First-principles data

Task: estimate the r²SCAN result for the Mg(Si)-As(Si) associate in 4H-SiC (4H polytype, charge -1, on the Si site with 4 C at 1.88 to 1.89 Å, atom: C with 2 Si at 1.83 to 1.84 Å, 1 As at 1.85 Å and 1 Mg at 2.09 Å, 1.8 Å from the defect).
Answer: QTAIM atomic charge of C in the ground state -2.22 e and Δq_Bader(C) relative to the pristine bulk 0.51 e

Task: estimate the r2SCAN on r2SCAN+rVV10 geometries result for a C atom (bonded to H and 2 O, and to O of the surface) of intact adsorbed HCOOH on bare hexagonal La2O3(0001) (coverage 0.83 per nm²) (remark: at best metastable, as a reacted form is lower; a bond of the surface opens).
Answer: atoms-in-molecules (AIM) charge on C in the ground state 1.62 e

Q: What does r2SCAN on r2SCAN+rVV10 geometries give for a C atom (in C4H13N2Si; bonded to 3 H and N; one of 4 alike) of the adsorbed product of the step N-H* + SiH(NMe2)3 → N-SiH(NMe2)2* + HNMe2 on TiN(111), with a full layer of NH in the places of the next N (coverage 1.08 per nm²) (remark: an idealized termination; the product may have lower forms)?
A: The atoms-in-molecules (AIM) charge on C in the ground state is 0.39 e and the range of initial-state C 1s core-level shifts among like atoms (max − min) is 0.13 eV.

Task: estimate the r2SCAN on r2SCAN+rVV10 geometries result for a C atom (bonded to 3 C and Ru; one of 2 alike) of intact adsorbed Ru(EtCp)2 on fluorinated monoclinic HfO₂(001) with 7.6 × 10¹⁴ bridging F atoms/cm² (coverage 0.95 per nm²) (remark: one of several forms of this termination; the surface is metastable, as it has a lower form).
Answer: atoms-in-molecules (AIM) charge on C in the ground state -0.06 e, Bader charge on core-ionised C, counting the hole's positive charge -1.19 e and number of electrons gained by the adsorbate on core-hole formation from Bader analysis, which overestimates the charge transfer 0.07

Q: What does r2SCAN on r2SCAN+rVV10 geometries give for a C atom (bonded to 2 O, and to O of the surface) of intact adsorbed CO2 on (0001)-oriented wurtzite-phase ZnO, surface-hydroxylated to 5.6 bridging OH groups/nm² (coverage 0.92 per nm²) (remark: the slab has an unscreened polarization field; a bond of the surface opens; less sure, as electrons probably drifted into a level that the hole pulls down)?
A: The Bader charge on core-ionised C, counting the hole's positive charge is 0.92 e and the number of electrons gained by the adsorbate on core-hole formation from Bader analysis, which overestimates the charge transfer is 0.96.